First-principles data

PBE+D3(BJ) run on Al₄N₃P in Pm, monoclinic, O_N (site 1 of 3), 1 in every 12, with +1.5% equibiaxial strain parallel to (001) in the ordered crystal's frame (remark: doubtful: it includes the strain energy of another functional's geometry) finished: ΔE_sub = -0.56 eV
SevenNet-0 (machine-learned potential) run on AsPNb₂O₈ in Pc, monoclinic finished: atomic volume = 14.1 Å³/atom